Calculations on Hf2Ti4PdSb (space group Pm) with PBEsol yield a volume of 17.6 Å³ per atom.